{"formula": "MnCo2Ge", "sg": "Fm-3m", "case": "-4.5% biaxial strain in the (001) plane, other dimensions held", "xc": "GGA-PBEsol", "DOS within ~0.2 eV of E_F [states/eV per atom]": 0.367, "Fermi-surface average of v_F [10⁵ m/s]": 4.468, "spin polarization near E_F [%]": 53.34, "highest spin magnetic moment among all atomic sites [μB]": 2.873, "E_strained − E_unstrained [meV atom⁻¹]": 80.28, "average in-plane stress (tensile positive) [GPa]": -28.24, "measured": "unstrained MnCo2Ge (L21, Fm-3m): ordered moment = 3.6 μB (for Mn)"}
{"formula": "orthorhombic Ru1 Ti1", "sg": "Pnma", "xc": "r²SCAN", "DOS within ~0.2 eV of E_F [states/eV per atom]": 0.663}